Computed values

Calculations on antifluorite Mg₂Ge in #225 with r2SCAN yield a magnetic moment of 0.00 Bohr magnetons per atom.